Task: estimate the r2SCAN-D4/SMD//B3LYP-D4 with no outer waters result for the aqueous conversion of [Y(C6H5O2)(H2O)6]²⁺ (dodecahedral, singlet, ligand bound by 1 phenolic O and 1 phenolic OH, protonated at coordinated phenolic O) to [Y(C6H5O2)(H2O)5]²⁺ (capped trigonal prismatic, singlet, ligand bound by 1 phenolic O and 1 phenolic OH, protonated at coordinated phenolic O) (balanced by liquid water; ligand, in any protonation state: catecholate) (remark: not checked against measurements).
Answer: standard free energy change ΔG° at 25 °C 7.5 kJ mol⁻¹

Task: estimate the LC-ωPBE-D3(BJ)/SMD//B3LYP-D4 with no outer waters result for the aqueous conversion of [Cu(C3H4N2)2(OH)(H2O)2]⁺ (square pyramidal, doublet, ligand bound by 2 ring N, protonated at ring N ×2) to [Cu(C3H3N2)(C3H4N2)(H2O)3]⁺ (square pyramidal, doublet, ligand bound by 2 ring N, protonated at ring N) (balanced by liquid water; ligand, in any protonation state: pyrazole) (remark: not checked against measurements).
Answer: standard free energy change ΔG° at 25 °C 10.5 kJ mol⁻¹

Task: estimate the ωB97M-V/SMD//B3LYP-D4 with 12 explicit outer waters and a learned potential's vibrations result for the aqueous conversion of [Sc(H3SiO4)2(H2O)4]⁺ (octahedral, singlet, ligand bound by 2 O, protonated at O ×6) to [Sc(H3SiO4)2(H2O)5]⁺ (pentagonal bipyramidal, singlet, ligand bound by 2 O, protonated at O ×6) (balanced by liquid water; ligand, in any protonation state: silicate) (remark: not checked against measurements; unsure by about 10 kJ/mol).
Answer: standard free energy change ΔG° at 25 °C 26.0 kJ mol⁻¹

Q: What does LC-ωPBE-D3(BJ)/SMD//B3LYP-D4 with no outer waters give for the aqueous conversion of [Zn(C6H8N3O2)(H2O)3]⁺ (octahedral, singlet, ligand bound by 1 amine N, 1 carboxyl O and 1 ring N, protonated at ring N) to [Zn(C6H8N3O2)(H2O)2]⁺ (square pyramidal, singlet, ligand bound by 1 amine N, 1 carboxyl O and 1 ring N, protonated at ring N) (balanced by liquid water; ligand, in any protonation state: L-histidinate) (remark: not checked against measurements)?
A: The standard free energy change ΔG° at 25 °C is -4.6 kJ mol⁻¹.

Task: estimate the r2SCAN-D4/SMD//B3LYP-D4 with no outer waters result for the aqueous conversion of [Mg(C2H4NO2)(OH)(H2O)3] (octahedral, singlet, ligand bound by 1 amine N and 1 carboxyl O) to [Mg(C2H4NO2)(OH)(H2O)2] (trigonal bipyramidal, singlet, ligand bound by 1 amine N and 1 carboxyl O) (balanced by liquid water; ligand, in any protonation state: glycinate) (remark: not checked against measurements).
Answer: standard free energy change ΔG° at 25 °C 1.6 kJ mol⁻¹

Task: estimate the ωB97M-V/SMD//B3LYP-D4 with no outer waters result for the aqueous conversion of [Al(C9H6NO)(H2O)4]²⁺ (octahedral, singlet, ligand bound by 1 phenolic O and 1 ring N) to [Al(C9H7NO)(OH)(H2O)4]²⁺ (octahedral, singlet, ligand bound by 1 phenolic O, protonated at ring N) (balanced by liquid water; ligand, in any protonation state: 8-hydroxyquinolinate) (remark: not checked against measurements).
Answer: standard free energy change ΔG° at 25 °C 10.7 kJ mol⁻¹

Q: What does ωB97M-V/SMD//B3LYP-D4 with 12 explicit outer waters and a learned potential's vibrations give for the aqueous conversion of [Ce(C2O4)3(H2O)2]³⁻ (dodecahedral, doublet, ligand bound by 6 carboxyl O) to [Ce(C2O4)3(H2O)3]³⁻ (tricapped trigonal prismatic, doublet, ligand bound by 6 carboxyl O) (balanced by liquid water; ligand, in any protonation state: oxalate) (remark: not checked against measurements; unsure by about 10 kJ/mol)?
A: The standard free energy change ΔG° at 25 °C is 13.0 kJ mol⁻¹.

Q: What does PBE0-D3(BJ)/SMD//B3LYP-D4 with no outer waters give for the aqueous conversion of [Ga(C7H4O3)(H2O)4]⁺ (octahedral, singlet, ligand bound by 1 carboxyl O and 1 phenolic O) to [Ga(C7H5O3)(OH)(H2O)4]⁺ (octahedral, singlet, ligand bound by 1 carboxyl O, protonated at phenolic O) (balanced by liquid water; ligand, in any protonation state: salicylate) (remark: not checked against measurements)?
A: The standard free energy change ΔG° at 25 °C is 21.0 kJ mol⁻¹.

Task: estimate the LC-ωPBE-D3(BJ)/SMD//B3LYP-D4 with no outer waters result for the aqueous conversion of [Ce(C6H8N3O2)(H2O)7]²⁺ (tricapped trigonal prismatic, doublet, ligand bound by 1 amine N and 1 carboxyl O, protonated at ring N) to [Ce(C6H8N3O2)(H2O)6]²⁺ (tricapped trigonal prismatic, doublet, ligand bound by 1 amine N, 1 carboxyl O and 1 ring N, protonated at ring N) (balanced by liquid water; ligand, in any protonation state: L-histidinate) (remark: not checked against measurements).
Answer: standard free energy change ΔG° at 25 °C -12.2 kJ mol⁻¹

Task: estimate the ωB97M-V/SMD//B3LYP-D4 with no outer waters result for the aqueous conversion of [Co(C2H3O2)2(H2O)4]⁺ (octahedral, singlet, ligand bound by 2 carboxyl O) to [Co(C2H3O2)(C2H4O2)(OH)(H2O)3]⁺ (octahedral, quintet, ligand bound by 2 carboxyl O, protonated at carboxyl O) (balanced by liquid water; ligand, in any protonation state: acetate) (remark: not checked against measurements).
Answer: standard free energy change ΔG° at 25 °C 39.5 kJ mol⁻¹

Q: What does ωB97M-V/SMD//B3LYP-D4 with no outer waters give for the aqueous conversion of [Cu(NO3)3]²⁻ (distorted trigonal planar, singlet, ligand bound by 3 O) to [Cu(NO3)3(H2O)]²⁻ (tetrahedral, singlet, ligand bound by 3 O) (balanced by liquid water; ligand, in any protonation state: nitrate) (remark: not checked against measurements)?
A: The standard free energy change ΔG° at 25 °C is 7.1 kJ mol⁻¹.

Task: estimate the LC-ωPBE-D3(BJ)/SMD//B3LYP-D4 with no outer waters result for the aqueous conversion of [Y(H3SiO4)(OH)(H2O)6]⁺ (square antiprismatic, singlet, ligand bound by 1 O, protonated at O ×3) to [Y(H3SiO4)(OH)(H2O)4]⁺ (octahedral, singlet, ligand bound by 1 O, protonated at O ×3) (balanced by liquid water; ligand, in any protonation state: silicate) (remark: not checked against measurements).
Answer: standard free energy change ΔG° at 25 °C 2.6 kJ mol⁻¹

Task: estimate the PBE0-D3(BJ)/SMD//B3LYP-D4 with no outer waters result for the aqueous conversion of [Ti(C3H2O4)(H2O)4]⁺ (octahedral, doublet, ligand bound by 2 carboxyl O) to [Ti(C3H3O4)(OH)(H2O)4]⁺ (octahedral, doublet, ligand bound by 1 carboxyl O, protonated at carboxyl O) (balanced by liquid water; ligand, in any protonation state: malonate) (remark: not checked against measurements).
Answer: standard free energy change ΔG° at 25 °C 14.9 kJ mol⁻¹

Task: estimate the PBE0-D3(BJ)/SMD//B3LYP-D4 with no outer waters result for the aqueous conversion of [Sc(C2O4)2(H2O)3]⁻ (pentagonal bipyramidal, singlet, ligand bound by 4 carboxyl O) to [Sc(C2O4)2(H2O)4]⁻ (dodecahedral, singlet, ligand bound by 4 carboxyl O) (balanced by liquid water; ligand, in any protonation state: oxalate) (remark: not checked against measurements).
Answer: standard free energy change ΔG° at 25 °C 26.9 kJ mol⁻¹

Q: What does LC-ωPBE-D3(BJ)/SMD//B3LYP-D4 with no outer waters give for the aqueous conversion of [Mn(C2H4NO2)2(H2O)2] (distorted octahedral, sextet, ligand bound by 2 amine N and 2 carboxyl O) to [Mn(C2H4NO2)2(H2O)] (trigonal bipyramidal, sextet, ligand bound by 2 amine N and 2 carboxyl O) (balanced by liquid water; ligand, in any protonation state: glycinate) (remark: not checked against measurements)?
A: The standard free energy change ΔG° at 25 °C is 0.4 kJ mol⁻¹.

Q: What does PBE0-D3(BJ)/SMD//B3LYP-D4 with no outer waters give for the aqueous conversion of [Al(C8H4O4)(H2O)4]⁺ (octahedral, singlet, ligand bound by 2 carboxyl O) to [Al(C8H5O4)(OH)(H2O)4]⁺ (octahedral, singlet, ligand bound by 1 carboxyl O, protonated at carboxyl O) (balanced by liquid water; ligand, in any protonation state: phthalate) (remark: not checked against measurements)?
A: The standard free energy change ΔG° at 25 °C is 12.8 kJ mol⁻¹.

Task: estimate the ωB97M-V/SMD//B3LYP-D4 with no outer waters result for the aqueous conversion of [V(C6H5O7)(H2O)3] (octahedral, triplet, ligand bound by 1 alcohol O and 2 carboxyl O, protonated at carboxyl O) to [V(C6H5O7)(H2O)4] (capped trigonal prismatic, triplet, ligand bound by 1 alcohol O and 2 carboxyl O, protonated at carboxyl O) (balanced by liquid water; ligand, in any protonation state: citrate) (remark: not checked against measurements).
Answer: standard free energy change ΔG° at 25 °C 30.7 kJ mol⁻¹

Task: estimate the r2SCAN-D4/SMD//B3LYP-D4 with no outer waters result for the aqueous conversion of [MoO2(C4H4O5)(OH)(H2O)]⁻ (distorted octahedral, singlet, ligand bound by 1 alcohol O and 1 carboxyl O, protonated at carboxyl O) to [MoO2(C4H4O5)(OH)]⁻ (octahedral, singlet, ligand bound by 1 alcohol O and 2 carboxyl O, protonated at carboxyl O) (balanced by liquid water; ligand, in any protonation state: L-malate) (remark: not checked against measurements).
Answer: standard free energy change ΔG° at 25 °C -6.0 kJ mol⁻¹

Q: What does PBE0-D3(BJ)/SMD//B3LYP-D4 with no outer waters give for the aqueous conversion of [Ce(C2H4NO2)3(H2O)3] (tricapped trigonal prismatic, doublet, ligand bound by 3 amine N and 3 carboxyl O) to [Ce(C2H4NO2)3(H2O)] (capped trigonal prismatic, doublet, ligand bound by 3 amine N and 3 carboxyl O) (balanced by liquid water; ligand, in any protonation state: glycinate) (remark: not checked against measurements)?
A: The standard free energy change ΔG° at 25 °C is -4.4 kJ mol⁻¹.

Q: What does r2SCAN-D4/SMD//B3LYP-D4 with no outer waters give for the aqueous conversion of [Ru(C2H3O2)2(OH)(H2O)3] (octahedral, doublet, ligand bound by 2 carboxyl O) to [Ru(C2H3O2)2(OH)(H2O)2] (octahedral, doublet, ligand bound by 3 carboxyl O) (balanced by liquid water; ligand, in any protonation state: acetate) (remark: not checked against measurements)?
A: The standard free energy change ΔG° at 25 °C is 19.7 kJ mol⁻¹.

Q: What does LC-ωPBE-D3(BJ)/SMD//B3LYP-D4 with no outer waters give for the aqueous conversion of [WO(C6H6O7)(OH)(H2O)] (distorted octahedral, doublet, ligand bound by 1 alcohol OH and 2 carboxyl O, protonated at carboxyl O and coordinated alcohol O) to [WO(C6H7O7)(OH)2] (octahedral, doublet, ligand bound by 1 alcohol OH and 2 carboxyl O, protonated at carboxyl O ×2 and coordinated alcohol O) (balanced by liquid water; ligand, in any protonation state: citrate) (remark: not checked against measurements)?
A: The standard free energy change ΔG° at 25 °C is 17.0 kJ mol⁻¹.

Task: estimate the PBE0-D3(BJ)/SMD//B3LYP-D4 with no outer waters result for the aqueous conversion of [Au(SO4)(OH)(H2O)2] (square planar, singlet, ligand bound by 1 sulfuryl O) to [Au(SO4)(OH)(H2O)] (square planar, singlet, ligand bound by 2 sulfuryl O) (balanced by liquid water; ligand, in any protonation state: sulfate) (remark: not checked against measurements).
Answer: standard free energy change ΔG° at 25 °C 8.6 kJ mol⁻¹

Q: What does ωB97M-V/SMD//B3LYP-D4 with no outer waters give for the aqueous conversion of [Ba(H2SiO4)(H2O)8] (distorted capped square antiprismatic, singlet, ligand bound by 1 O, protonated at O ×2) to [Ba(H3SiO4)(OH)(H2O)6] (dodecahedral, singlet, ligand bound by 1 O, protonated at O ×3) (balanced by liquid water; ligand, in any protonation state: silicate) (remark: not checked against measurements)?
A: The standard free energy change ΔG° at 25 °C is -2.5 kJ mol⁻¹.

Task: estimate the PBE0-D3(BJ)/SMD//B3LYP-D4 with no outer waters result for the aqueous conversion of [Co(H2PO4)3(H2O)3]⁻ (octahedral, quartet, ligand bound by 3 phosphoryl O, protonated at phosphoryl O ×6) to [Co(H2PO4)3(H2O)2]⁻ (trigonal bipyramidal, quartet, ligand bound by 3 phosphoryl O, protonated at phosphoryl O ×6) (balanced by liquid water; ligand, in any protonation state: phosphate) (remark: not checked against measurements).
Answer: standard free energy change ΔG° at 25 °C 11.4 kJ mol⁻¹

Q: What does r2SCAN-D4/SMD//B3LYP-D4 with no outer waters give for the aqueous conversion of [Ru(H2PO4)2(OH)(H2O)3] (octahedral, doublet, ligand bound by 2 phosphoryl O, protonated at phosphoryl O ×4) to [Ru(HPO4)(H2PO4)(H2O)4] (octahedral, doublet, ligand bound by 2 phosphoryl O, protonated at phosphoryl O ×3) (balanced by liquid water; ligand, in any protonation state: phosphate) (remark: not checked against measurements)?
A: The standard free energy change ΔG° at 25 °C is 7.3 kJ mol⁻¹.

Q: What does PBE0-D3(BJ)/SMD//B3LYP-D4 with no outer waters give for the aqueous conversion of [Ti(C2O4)2(H2O)3] (pentagonal bipyramidal, singlet, ligand bound by 4 carboxyl O) to [TiO(C2HO4)2(H2O)2] (pentagonal bipyramidal, singlet, ligand bound by 4 carboxyl O, protonated at carboxyl O ×2) (balanced by liquid water; ligand, in any protonation state: oxalate) (remark: not checked against measurements)?
A: The standard free energy change ΔG° at 25 °C is 15.0 kJ mol⁻¹.

Q: What does ωB97M-V/SMD//B3LYP-D4 with no outer waters give for the aqueous conversion of [Zn(C7H4O3)(H2O)4] (octahedral, singlet, ligand bound by 1 carboxyl O and 1 phenolic O) to [Zn(C7H5O3)(OH)(H2O)3] (trigonal bipyramidal, singlet, ligand bound by 1 carboxyl O, protonated at phenolic O) (balanced by liquid water; ligand, in any protonation state: salicylate) (remark: not checked against measurements)?
A: The standard free energy change ΔG° at 25 °C is 10.8 kJ mol⁻¹.

Task: estimate the ωB97M-V/SMD//B3LYP-D4 with 12 explicit outer waters and a learned potential's vibrations result for the aqueous conversion of [VO(C6H4O2)(H2O)3] (octahedral, doublet, ligand bound by 2 phenolic O) to [VO(C6H4O2)(H2O)2] (square pyramidal, doublet, ligand bound by 2 phenolic O) (balanced by liquid water; ligand, in any protonation state: catecholate) (remark: not checked against measurements; unsure by about 10 kJ/mol).
Answer: standard free energy change ΔG° at 25 °C 1.0 kJ mol⁻¹

Q: What does PBE0-D3(BJ)/SMD//B3LYP-D4 with no outer waters give for the aqueous conversion of [Ti(C10H14N2O8)(H2O)2]²⁺ (dodecahedral, singlet, ligand bound by 2 amine N and 4 carboxyl O, protonated at carboxyl O ×2) to [Ti(C10H14N2O8)(H2O)]²⁺ (pentagonal bipyramidal, singlet, ligand bound by 2 amine N and 4 carboxyl O, protonated at carboxyl O ×2) (balanced by liquid water; ligand, in any protonation state: ethylenediaminetetraacetate) (remark: not checked against measurements)?
A: The standard free energy change ΔG° at 25 °C is -13.5 kJ mol⁻¹.

Q: What does ωB97M-V/SMD//B3LYP-D4 with no outer waters give for the aqueous conversion of [Pb(C2H3O2)(OH)(H2O)] (roughly seesaw, singlet, ligand bound by 2 carboxyl O) to [Pb(C2H3O2)(OH)(H2O)2] (square pyramidal, singlet, ligand bound by 2 carboxyl O) (balanced by liquid water; ligand, in any protonation state: acetate) (remark: not checked against measurements)?
A: The standard free energy change ΔG° at 25 °C is 8.6 kJ mol⁻¹.

Q: What does ωB97M-V/SMD//B3LYP-D4 with no outer waters give for the aqueous conversion of [Co(NO3)(OH)(H2O)4]⁺ (octahedral, singlet, ligand bound by 1 O) to [Co(NO3)(OH)(H2O)3]⁺ (octahedral, quintet, ligand bound by 2 O) (balanced by liquid water; ligand, in any protonation state: nitrate) (remark: not checked against measurements; a closed shell was kept, though an open one is lower)?
A: The standard free energy change ΔG° at 25 °C is 1.5 kJ mol⁻¹.

Task: estimate the LC-ωPBE-D3(BJ)/SMD//B3LYP-D4 with no outer waters result for the aqueous conversion of [LaF2(OH)(H2O)5] (distorted square antiprismatic, singlet) to [LaF2(OH)(H2O)3] (octahedral, singlet) (balanced by liquid water) (remark: not checked against measurements).
Answer: standard free energy change ΔG° at 25 °C -27.8 kJ mol⁻¹